Relaxed structures from a DFT study of Pd on B's site in Al7BN8 (Cm)

They can include metastable forms and reference structures, such as a clean host or a free molecule. Learned potentials proposed many of the starting structures, and made any amorphous part.

A periodic cell (Al105B14N120Pd, charge -3), relaxed in r2SCAN with forces of up to 0.10 eV/Å left:
240
Lattice="9.7746 -9.1373 5.2844 -9.7746 -9.1373 -5.2844 4.8652 -9.1373 -10.5552" pbc="T T T"
N -1.602 -20.315 -13.418
N -1.626 -16.28 -13.394
Al -4.887 -16.687 -13.165
Al 0.022 -22.826 -13.119
Al 0.027 -13.723 -13.12
Pd -2.535 -18.349 -12.57
N 0.879 -21.341 -12.269
N 0.609 -18.277 -12.271
N -4.248 -15.202 -12.273
N 0.875 -15.213 -12.272
Al -2.402 -15.141 -12.263
N 3.007 -21.323 -10.667
N 3.006 -15.231 -10.669
N -1.914 -12.17 -10.66
N 3.121 -24.347 -10.551
Al -4.91 -15.233 -10.562
Al -0.019 -12.189 -10.559
N 3.119 -12.205 -10.552
Al 0.119 -21.312 -10.539
Al -0.028 -18.277 -10.506
N 3.134 -18.277 -10.534
N -1.762 -15.22 -10.522
Al 0.119 -15.241 -10.539
Al 4.863 -9.138 -10.543
N -1.793 -18.274 -10.148
N 5.463 -25.896 -9.659
N 0.598 -10.69 -9.651
Al 2.476 -10.72 -9.652
N 5.458 -10.657 -9.666
Al 2.487 -22.863 -9.646
N 5.504 -22.826 -9.629
N 0.651 -19.799 -9.627
Al 2.504 -19.774 -9.643
N 5.493 -19.822 -9.626
N 0.65 -16.754 -9.626
Al 2.503 -16.78 -9.644
N -4.307 -16.715 -9.622
Al -2.415 -16.699 -9.58
N 5.493 -16.732 -9.625
N -4.28 -13.729 -9.637
Al -2.397 -13.729 -9.636
N 0.604 -13.684 -9.637
Al 2.487 -13.69 -9.647
N 5.503 -13.729 -9.629
Al 4.943 -22.836 -7.855
Al 0.048 -19.817 -7.871
Al 0.049 -16.735 -7.871
Al -4.812 -13.688 -7.855
Al 0.06 -13.725 -7.858
Al 4.942 -13.718 -7.856
Al -4.81 -10.667 -7.858
Al 4.905 -10.717 -7.878
N 3.026 -22.927 -7.81
N 7.89 -22.596 -7.752
N 7.918 -19.893 -7.792
Al 4.946 -19.781 -7.848
Al 9.828 -19.811 -7.848
N 3.035 -19.663 -7.794
N 3.034 -16.889 -7.794
Al 4.946 -16.773 -7.848
N 7.917 -16.664 -7.793
Al 9.828 -16.741 -7.847
N -1.852 -13.819 -7.793
N 3.025 -13.624 -7.811
N 2.972 -10.902 -7.829
N -6.729 -10.776 -7.832
Al 0.123 -10.638 -7.85
N -1.816 -10.532 -7.797
N 2.964 -7.373 -7.831
N -1.87 -16.556 -7.725
N 7.887 -13.961 -7.748
N 0.647 -21.317 -6.985
Al 2.487 -21.307 -6.982
N 5.688 -21.3 -7.008
B 7.34 -21.307 -7.008
N 10.417 -21.328 -6.995
N 0.802 -18.277 -7.02
B 2.446 -18.276 -7.009
N 5.536 -18.278 -6.981
Al 7.376 -18.278 -6.969
N 10.582 -18.276 -7.008
N 5.686 -15.255 -7.008
N -4.077 -15.219 -6.997
B -2.43 -15.235 -6.974
N 0.648 -15.235 -6.985
Al 2.489 -15.244 -6.982
B 7.339 -15.248 -7.009
N 10.417 -15.223 -6.996
Al 7.368 -12.273 -6.978
B -7.306 -12.198 -7.005
N -4.222 -12.176 -6.992
Al -2.378 -12.173 -6.977
N 0.8 -12.205 -7.012
B 2.43 -12.185 -7.033
N 5.523 -12.217 -6.989
N -4.034 -9.139 -7.03
B -2.389 -9.138 -7.005
N 0.772 -9.139 -7.005
Al 2.722 -9.139 -6.975
N 4.947 -9.13 -7.026
N -6.803 -12.189 -5.506
N 2.973 -18.276 -5.404
N 12.732 -18.275 -5.384
N -1.916 -15.211 -5.361
N 7.858 -15.247 -5.375
N 2.965 -12.189 -5.396
N -1.818 -9.138 -5.432
N 2.965 -6.087 -5.392
N 3.134 -21.313 -5.258
Al 5.014 -21.318 -5.252
Al 0.116 -18.276 -5.263
Al 4.878 -18.276 -5.267
Al -0.016 -15.227 -5.271
N 3.134 -15.238 -5.258
Al 5.013 -15.236 -5.253
Al 9.754 -15.226 -5.275
N -1.732 -12.194 -5.257
Al 0.135 -12.197 -5.257
Al 4.865 -12.183 -5.279
Al -4.906 -12.142 -5.262
N -6.6 -9.14 -5.289
Al -4.718 -9.139 -5.262
Al 0.082 -9.138 -5.299
Al 0.133 -6.081 -5.256
N 8.015 -18.277 -5.247
Al 9.89 -18.276 -5.25
N 8.013 -12.196 -5.238
Al 4.934 -9.137 -5.218
N 3.044 -9.138 -5.141
N 0.604 -19.821 -4.361
Al 2.488 -19.827 -4.37
N 5.505 -19.771 -4.351
Al -2.393 -16.78 -4.362
N 5.505 -16.782 -4.352
N 0.605 -16.731 -4.36
Al 2.489 -16.725 -4.37
N 10.369 -16.724 -4.367
Al 12.246 -16.695 -4.371
Al -2.407 -13.652 -4.352
N 0.624 -13.74 -4.357
Al 2.502 -13.738 -4.375
N 5.494 -13.687 -4.353
Al 7.376 -13.687 -4.353
N 10.379 -13.732 -4.353
N -4.163 -10.666 -4.404
Al -2.318 -10.673 -4.389
Al -7.285 -10.635 -4.381
Al -7.28 -7.643 -4.383
N -4.168 -7.611 -4.401
Al -2.321 -7.605 -4.388
N 0.623 -4.538 -4.357
Al 2.501 -4.537 -4.374
Al 7.391 -19.765 -4.347
Al 7.391 -16.79 -4.347
N -4.295 -13.661 -4.345
N 0.6 -10.656 -4.341
N 5.466 -10.7 -4.339
Al 7.358 -10.714 -4.3
Al 2.475 -10.649 -4.331
N 0.6 -7.621 -4.34
Al 2.475 -7.628 -4.331
Al 0.075 -16.765 -2.577
Al 9.897 -16.777 -2.565
Al 4.964 -16.748 -2.574
Al 0.082 -13.695 -2.585
Al 4.963 -13.726 -2.572
Al 9.833 -13.689 -2.575
Al -4.743 -10.705 -2.629
Al 0.076 -10.673 -2.565
Al 4.952 -10.657 -2.563
Al -4.754 -7.577 -2.627
Al 0.076 -7.606 -2.564
Al 4.952 -7.619 -2.562
Al 0.081 -4.583 -2.585
N -1.846 -16.879 -2.519
N 7.959 -16.884 -2.513
N 3.046 -16.637 -2.546
N 3.048 -13.817 -2.542
N -1.825 -13.581 -2.525
N 7.921 -13.596 -2.508
N -1.827 -10.776 -2.517
N 3.039 -10.543 -2.486
N 3.038 -7.734 -2.485
N -1.827 -7.502 -2.517
N -1.826 -4.697 -2.526
N 3.047 -4.462 -2.542
N 7.904 -10.859 -2.443
N 0.821 -15.226 -1.757
N 0.819 -3.052 -1.758
N 0.662 -18.276 -1.714
Al 2.51 -18.276 -1.711
Al -2.383 -15.218 -1.714
B 2.47 -15.218 -1.719
N 5.553 -15.238 -1.71
Al 7.397 -15.242 -1.693
N 10.572 -15.208 -1.727
B 12.199 -15.227 -1.748
B -2.409 -12.198 -1.699
N 0.672 -12.189 -1.709
Al 2.511 -12.194 -1.69
N 5.697 -12.196 -1.713
B 7.344 -12.179 -1.69
Al -2.402 -9.139 -1.7
N 0.836 -9.139 -1.727
B 2.463 -9.138 -1.701
N 5.547 -9.139 -1.709
Al 7.391 -9.139 -1.718
B -2.411 -6.081 -1.702
N 0.671 -6.089 -1.709
Al 2.511 -6.083 -1.687
Al -2.382 -3.059 -1.714
N 2.974 -15.226 -0.216
N 7.858 -12.202 -0.076
N 2.992 -9.14 -0.105
Al 4.873 -15.272 0.018
Al 0.137 -15.219 0.005
N 8.041 -15.222 0.028
Al 0.027 -12.192 0.012
N 3.135 -12.197 0.042
Al 5.01 -12.201 0.038
Al 9.758 -12.188 0.014
Al 0.141 -9.139 0.025
Al 4.89 -9.138 0.007
N 8.012 -9.138 0.029
Al 0.026 -6.088 0.012
N 3.134 -6.08 0.045
Al 5.009 -6.075 0.04
Al 0.135 -3.061 0.004
N 5.48 -13.754 0.938
Al 7.367 -13.762 0.932
Al 2.523 -13.716 0.935
Al 2.508 -10.697 0.926
N 5.5 -10.641 0.927
Al 7.382 -10.633 0.922
Al 2.508 -7.582 0.926
N 5.5 -7.636 0.928
Al 2.523 -4.558 0.937
Al 9.849 -10.65 2.707
N 7.929 -10.536 2.767
B 7.345 -9.138 3.575

A periodic cell (Al105B14N120Pd, charge -2, atomic moments summing to 0.9 μB), relaxed in r2SCAN:
240
Lattice="9.7746 -9.1373 5.2844 -9.7746 -9.1373 -5.2844 4.8652 -9.1373 -10.5552" pbc="T T T"
N -1.669 -20.248 -13.378
N -1.668 -16.302 -13.377
Al -4.88 -16.703 -13.155
Al 0.027 -22.85 -13.119
Al 0.027 -13.7 -13.12
Pd -2.335 -18.275 -12.464
N 0.858 -21.35 -12.269
N 0.548 -18.275 -12.275
N -4.252 -15.207 -12.273
N 0.857 -15.199 -12.27
Al -2.408 -15.117 -12.258
N 2.994 -21.328 -10.667
N 2.993 -15.222 -10.667
N -1.922 -12.165 -10.662
Al -4.91 -15.229 -10.56
Al -0.027 -12.182 -10.553
N 3.117 -24.358 -10.539
Al 0.112 -21.318 -10.531
Al 4.88 -21.327 -10.544
Al -0.026 -18.275 -10.474
N 3.109 -18.275 -10.537
N -1.768 -15.215 -10.519
Al 0.112 -15.231 -10.531
Al 4.88 -15.223 -10.544
N 3.117 -12.191 -10.539
Al 4.866 -9.137 -10.541
N -1.799 -18.275 -10.111
N 5.473 -25.901 -9.647
Al 2.48 -22.871 -9.642
N 5.494 -22.823 -9.628
N 0.643 -19.803 -9.62
Al 2.497 -19.777 -9.64
N 5.479 -19.818 -9.628
Al 2.496 -16.773 -9.639
N -4.308 -16.712 -9.62
Al -2.417 -16.685 -9.56
N 0.642 -16.746 -9.62
N 5.479 -16.731 -9.628
N -4.285 -13.726 -9.638
Al -2.402 -13.723 -9.631
N 0.599 -13.675 -9.633
Al 2.48 -13.679 -9.642
N 5.494 -13.727 -9.628
N 0.592 -10.684 -9.642
Al 2.469 -10.704 -9.649
N 5.472 -10.649 -9.647
Al 4.937 -22.84 -7.853
Al 0.046 -19.82 -7.86
Al 0.045 -16.729 -7.86
Al -4.82 -13.691 -7.858
Al 0.055 -13.717 -7.854
Al 4.937 -13.71 -7.853
Al -4.821 -10.667 -7.861
Al 4.895 -10.709 -7.871
Al 0.085 -10.645 -7.853
N 3.021 -22.95 -7.803
N 7.889 -22.591 -7.758
N 7.909 -19.89 -7.794
Al 4.938 -19.779 -7.848
Al 9.822 -19.804 -7.846
N 3.027 -19.667 -7.792
N 3.028 -16.882 -7.792
Al 4.939 -16.771 -7.848
N 7.909 -16.66 -7.794
Al 9.822 -16.746 -7.846
N 7.889 -13.958 -7.758
N -1.856 -13.814 -7.789
N 3.02 -13.599 -7.803
N -6.738 -10.779 -7.826
N 2.979 -10.845 -7.812
N -1.84 -10.53 -7.797
N 2.979 -7.43 -7.812
N -1.873 -16.551 -7.714
N 0.644 -21.323 -6.981
Al 2.484 -21.315 -6.98
N 5.681 -21.3 -7.009
B 7.334 -21.298 -7.011
N 10.414 -21.316 -6.987
N 0.795 -18.275 -7.017
B 2.438 -18.274 -7.004
N 5.529 -18.275 -6.981
Al 7.368 -18.275 -6.968
N 10.579 -18.275 -7.004
B 7.334 -15.251 -7.011
N -4.083 -15.219 -6.997
B -2.435 -15.234 -6.966
N 0.644 -15.227 -6.981
Al 2.484 -15.235 -6.98
N 5.681 -15.25 -7.009
N 10.414 -15.234 -6.987
Al 7.367 -12.296 -6.973
B -7.313 -12.204 -7.009
N -4.23 -12.179 -6.999
Al -2.389 -12.175 -6.976
N 0.799 -12.192 -7.009
B 2.427 -12.178 -7.013
N 5.522 -12.206 -6.988
N -4.055 -9.137 -7.026
B -2.416 -9.137 -7.004
N 0.699 -9.138 -6.999
Al 2.574 -9.137 -6.978
N 5.248 -9.138 -7.027
N -6.801 -12.204 -5.5
N 2.965 -18.274 -5.403
N 12.734 -18.274 -5.383
N -1.921 -15.21 -5.357
N 7.853 -15.247 -5.377
N 2.962 -12.182 -5.399
N -1.857 -9.137 -5.421
N 2.962 -6.092 -5.398
N 3.127 -21.316 -5.257
Al 5.005 -21.315 -5.253
Al 0.112 -18.275 -5.258
Al 4.867 -18.275 -5.269
Al -0.022 -15.224 -5.267
N 3.127 -15.233 -5.257
Al 5.005 -15.233 -5.253
Al 9.748 -15.231 -5.269
Al -4.903 -12.16 -5.278
N -1.744 -12.19 -5.253
Al 0.125 -12.191 -5.253
Al 4.865 -12.182 -5.275
N -6.62 -9.137 -5.276
Al -4.737 -9.138 -5.26
Al 0.034 -9.137 -5.286
Al 0.125 -6.084 -5.253
N 8.007 -18.275 -5.245
Al 9.881 -18.274 -5.249
N 8.006 -12.197 -5.234
N 3.074 -9.137 -5.201
Al 4.963 -9.137 -5.226
N 0.6 -19.821 -4.358
Al 2.483 -19.828 -4.37
N 5.492 -19.769 -4.353
Al 7.375 -19.762 -4.35
Al -2.398 -16.78 -4.358
N 5.492 -16.78 -4.353
Al 7.375 -16.788 -4.35
N 0.6 -16.728 -4.358
Al 2.483 -16.721 -4.369
N 10.367 -16.728 -4.357
Al 12.244 -16.707 -4.364
N 0.614 -13.734 -4.354
Al 2.492 -13.735 -4.375
N 5.489 -13.685 -4.353
Al -7.276 -10.667 -4.415
N -4.197 -10.676 -4.402
Al -2.347 -10.678 -4.384
Al -7.276 -7.608 -4.415
N -4.197 -7.599 -4.401
Al -2.347 -7.596 -4.384
N 0.614 -4.541 -4.354
Al 2.492 -4.539 -4.375
N -4.3 -13.667 -4.345
Al -2.411 -13.656 -4.349
Al 7.372 -13.69 -4.347
N 10.374 -13.736 -4.348
N 5.467 -10.699 -4.335
Al 7.358 -10.727 -4.275
N 0.597 -10.645 -4.343
Al 2.477 -10.636 -4.346
N 0.597 -7.63 -4.343
Al 2.477 -7.638 -4.346
Al 0.071 -16.763 -2.576
Al 9.859 -16.768 -2.568
Al 4.953 -16.743 -2.576
Al 0.073 -13.692 -2.581
Al 4.954 -13.719 -2.574
Al 9.83 -13.695 -2.57
Al -4.761 -10.73 -2.63
Al 0.061 -10.669 -2.566
Al 4.945 -10.654 -2.561
Al 0.061 -7.606 -2.566
Al 4.945 -7.619 -2.561
Al -4.761 -7.545 -2.63
Al 0.073 -4.583 -2.581
N -1.848 -16.879 -2.515
N 7.934 -16.881 -2.512
N 3.037 -16.632 -2.541
N 3.037 -13.812 -2.543
N -1.837 -13.582 -2.519
N 7.918 -13.598 -2.504
N -1.852 -10.773 -2.515
N 3.03 -10.535 -2.5
N 3.03 -7.739 -2.5
N -1.852 -7.502 -2.515
N -1.837 -4.693 -2.518
N 3.037 -4.462 -2.543
N 7.901 -10.86 -2.43
N 0.814 -15.223 -1.751
N 0.814 -3.052 -1.751
N 0.658 -18.274 -1.711
Al 2.504 -18.274 -1.711
Al -2.385 -15.225 -1.705
B 2.462 -15.208 -1.725
N 5.544 -15.232 -1.715
Al 7.386 -15.237 -1.691
N 10.573 -15.22 -1.724
B 12.201 -15.234 -1.729
B -2.421 -12.205 -1.698
N 0.66 -12.182 -1.71
Al 2.501 -12.185 -1.695
N 5.691 -12.193 -1.712
B 7.34 -12.178 -1.682
Al -2.434 -9.137 -1.7
N 0.821 -9.137 -1.728
B 2.452 -9.137 -1.707
N 5.541 -9.137 -1.708
Al 7.385 -9.137 -1.708
B -2.421 -6.07 -1.698
N 0.659 -6.092 -1.71
Al 2.5 -6.089 -1.695
Al -2.386 -3.049 -1.705
N 2.973 -15.208 -0.215
N 7.853 -12.201 -0.073
N 2.982 -9.137 -0.112
Al 4.872 -15.252 0.007
Al 0.132 -15.222 0.013
N 8.031 -15.222 0.031
N 3.128 -12.186 0.036
Al 5.004 -12.192 0.038
Al 9.753 -12.188 0.017
Al 0.122 -9.137 0.023
Al 4.882 -9.137 0.009
N 8.008 -9.137 0.035
N 3.127 -6.089 0.036
Al 5.003 -6.082 0.038
Al 0.132 -3.053 0.013
Al 7.364 -13.756 0.935
Al 2.512 -13.697 0.929
N 5.475 -13.745 0.939
Al 2.496 -10.689 0.922
N 5.494 -10.637 0.93
Al 7.376 -10.632 0.926
Al 2.496 -7.586 0.922
N 5.494 -7.638 0.93
Al 2.512 -4.578 0.93
Al 9.845 -10.649 2.708
N 7.926 -10.533 2.769
B 7.344 -9.137 3.574

A periodic cell (Al105B14N120Pd, atomic moments summing to 2.4 μB), relaxed in r2SCAN:
240
Lattice="9.7746 -9.1373 5.2844 -9.7746 -9.1373 -5.2844 4.8652 -9.1373 -10.5552" pbc="T T T"
N -1.713 -20.06 -13.294
N -1.714 -16.491 -13.294
Al -4.908 -16.694 -13.16
Al 0.051 -22.871 -13.129
Al 0.052 -13.679 -13.13
N 0.839 -21.353 -12.275
Pd -2.349 -18.276 -12.322
N 0.567 -18.275 -12.272
N -4.248 -15.221 -12.276
N 0.839 -15.197 -12.275
Al -2.409 -15.119 -12.261
N 2.981 -21.33 -10.672
N 2.981 -15.22 -10.672
N -1.922 -12.178 -10.674
Al -4.914 -15.232 -10.559
Al -0.026 -12.18 -10.554
N 3.117 -24.365 -10.532
Al 0.116 -21.324 -10.529
Al 4.873 -21.325 -10.549
Al 0.037 -18.275 -10.477
N 3.103 -18.275 -10.534
N -1.769 -15.232 -10.531
Al 0.117 -15.226 -10.528
Al 4.873 -15.225 -10.549
N 3.117 -12.184 -10.532
Al 4.861 -9.138 -10.543
N -1.81 -18.275 -10.263
Al 2.458 -10.698 -9.652
N 5.483 -25.906 -9.633
Al 2.477 -22.876 -9.64
N 5.49 -22.822 -9.63
N 0.635 -19.8 -9.615
Al 2.502 -19.78 -9.633
N 5.476 -19.821 -9.63
N 0.635 -16.75 -9.615
Al 2.502 -16.77 -9.633
N -4.3 -16.724 -9.627
Al -2.42 -16.673 -9.55
N 5.476 -16.729 -9.63
N -4.282 -13.737 -9.643
Al -2.4 -13.729 -9.637
N 0.596 -13.675 -9.632
Al 2.478 -13.674 -9.64
N 5.49 -13.728 -9.63
N 0.586 -10.684 -9.639
N 5.483 -10.644 -9.634
Al 4.936 -22.843 -7.855
Al -4.819 -13.698 -7.863
Al 0.058 -13.719 -7.853
Al 4.936 -13.708 -7.855
Al -4.817 -10.671 -7.865
Al 4.867 -10.719 -7.876
Al 0.067 -10.648 -7.855
N 3.022 -22.961 -7.8
N 7.908 -22.638 -7.787
N 7.909 -19.907 -7.794
Al 0.066 -19.818 -7.843
Al 4.944 -19.783 -7.848
Al 9.826 -19.803 -7.848
N 3.031 -19.672 -7.79
N 3.031 -16.878 -7.79
Al 4.944 -16.767 -7.847
Al 0.066 -16.732 -7.843
Al 9.825 -16.747 -7.848
N 7.909 -16.644 -7.794
N 7.908 -13.912 -7.787
N -1.855 -13.83 -7.796
N 3.022 -13.589 -7.8
N -6.734 -10.785 -7.811
N 2.974 -10.823 -7.808
N -1.851 -10.534 -7.801
N 2.974 -7.453 -7.808
N -1.856 -16.59 -7.737
N 0.65 -21.327 -6.981
Al 2.489 -21.32 -6.976
N 5.691 -21.314 -7.011
B 7.332 -21.302 -7.006
N 10.419 -21.31 -6.983
N 0.808 -18.275 -7.011
B 2.446 -18.275 -6.994
N 5.532 -18.275 -6.985
Al 7.369 -18.275 -6.971
N 10.581 -18.275 -7.004
N -4.075 -15.228 -7.007
B -2.434 -15.232 -6.972
N 0.65 -15.224 -6.98
Al 2.489 -15.231 -6.975
N 5.691 -15.237 -7.011
B 7.332 -15.249 -7.006
N 10.419 -15.24 -6.983
Al 7.365 -12.294 -6.977
B -7.312 -12.205 -7.014
N -4.227 -12.186 -7.008
Al -2.388 -12.183 -6.985
N 0.799 -12.189 -7.011
B 2.421 -12.181 -7.006
N 5.526 -12.192 -6.992
N -4.065 -9.137 -7.026
B -2.428 -9.137 -7.008
N 0.666 -9.138 -6.998
Al 2.515 -9.138 -6.978
N 5.304 -9.138 -7.012
N -6.784 -12.215 -5.465
N 2.971 -18.275 -5.399
N 12.735 -18.275 -5.38
N -1.915 -15.22 -5.376
N 7.853 -15.235 -5.39
N 2.961 -12.178 -5.398
N -1.882 -9.137 -5.418
N 2.961 -6.096 -5.398
N 3.131 -21.322 -5.253
Al 5.008 -21.32 -5.253
Al 4.871 -18.275 -5.271
Al 9.877 -18.275 -5.252
Al -0.015 -15.228 -5.266
N 3.131 -15.228 -5.253
Al 5.008 -15.229 -5.253
Al 9.748 -15.232 -5.27
Al -4.881 -12.183 -5.292
N -1.75 -12.193 -5.26
Al 0.119 -12.192 -5.255
Al 4.86 -12.181 -5.275
N -6.63 -9.137 -5.255
Al -4.74 -9.138 -5.266
Al 0.009 -9.138 -5.284
Al 0.119 -6.083 -5.256
Al 0.123 -18.275 -5.249
N 8.006 -18.275 -5.248
N 8.005 -12.18 -5.247
N 3.059 -9.137 -5.216
Al 4.92 -9.137 -5.203
Al -7.278 -10.686 -4.454
Al -7.278 -7.589 -4.453
N 0.609 -19.824 -4.353
Al 2.491 -19.831 -4.366
N 5.493 -19.773 -4.356
Al 7.373 -19.764 -4.358
Al -2.394 -16.782 -4.356
N 5.493 -16.777 -4.356
Al 7.373 -16.786 -4.358
N 0.609 -16.727 -4.353
Al 2.491 -16.719 -4.366
N 10.36 -16.729 -4.355
Al 12.232 -16.715 -4.367
N -4.284 -13.677 -4.352
Al -2.399 -13.667 -4.357
N 0.61 -13.732 -4.354
Al 2.488 -13.736 -4.371
N 5.492 -13.675 -4.358
Al 7.373 -13.684 -4.354
N -4.221 -10.686 -4.397
Al -2.356 -10.686 -4.389
N -4.221 -7.59 -4.397
Al -2.357 -7.589 -4.389
N 0.61 -4.543 -4.354
Al 2.488 -4.539 -4.371
N 10.37 -13.737 -4.348
N 5.475 -10.688 -4.343
Al 7.354 -10.739 -4.266
N 0.584 -10.643 -4.348
Al 2.46 -10.639 -4.348
N 0.585 -7.632 -4.349
Al 2.46 -7.636 -4.349
Al 0.076 -16.764 -2.574
Al 9.842 -16.765 -2.57
Al 4.958 -16.74 -2.58
Al 0.074 -13.694 -2.579
Al 4.956 -13.713 -2.579
Al 9.832 -13.693 -2.569
Al -4.723 -10.719 -2.622
Al 0.056 -10.671 -2.569
Al 4.94 -10.65 -2.561
Al -4.723 -7.556 -2.622
Al 0.057 -7.605 -2.57
Al 4.939 -7.623 -2.561
Al 0.075 -4.581 -2.579
N -1.842 -16.88 -2.514
N 7.924 -16.878 -2.516
N 3.041 -16.627 -2.527
N 3.037 -13.819 -2.534
N -1.84 -13.584 -2.517
N 7.919 -13.582 -2.512
N -1.864 -10.779 -2.52
N 7.918 -10.821 -2.452
N 3.026 -10.534 -2.512
N 3.026 -7.741 -2.512
N -1.864 -7.497 -2.52
N -1.84 -4.691 -2.517
N 3.037 -4.456 -2.534
N 0.664 -18.275 -1.704
Al 2.507 -18.275 -1.71
Al -2.381 -15.232 -1.703
N 0.822 -15.225 -1.74
B 2.462 -15.207 -1.73
N 5.547 -15.225 -1.724
Al 7.387 -15.229 -1.701
N 10.573 -15.223 -1.727
B 12.195 -15.231 -1.722
B -2.421 -12.211 -1.704
N 0.656 -12.182 -1.713
Al 2.497 -12.182 -1.701
N 5.699 -12.184 -1.723
B 7.34 -12.179 -1.688
Al -2.41 -9.137 -1.701
N 0.814 -9.137 -1.732
B 2.447 -9.137 -1.711
N 5.54 -9.137 -1.708
Al 7.382 -9.137 -1.681
B -2.421 -6.064 -1.704
N 0.656 -6.093 -1.713
Al 2.496 -6.093 -1.701
N 0.822 -3.05 -1.74
Al -2.381 -3.043 -1.703
N 2.99 -15.197 -0.18
N 7.859 -12.192 -0.092
N 2.978 -9.137 -0.116
Al 0.126 -15.222 0.016
Al 4.893 -15.23 -0.008
N 8.024 -15.22 0.024
N 3.134 -12.175 0.025
Al 5.011 -12.183 0.031
Al 9.76 -12.185 0.018
Al 0.123 -9.137 0.023
Al 4.879 -9.137 0.01
N 8.02 -9.137 0.043
N 3.134 -6.099 0.025
Al 5.011 -6.092 0.031
Al 0.127 -3.053 0.016
Al 2.505 -13.668 0.912
N 5.49 -13.735 0.932
Al 7.376 -13.745 0.927
Al 2.494 -10.688 0.918
N 5.498 -10.634 0.93
Al 7.381 -10.63 0.928
Al 2.494 -7.587 0.918
N 5.498 -7.64 0.93
Al 2.505 -4.608 0.912
Al 9.851 -10.648 2.71
N 7.932 -10.532 2.77
B 7.346 -9.138 3.571
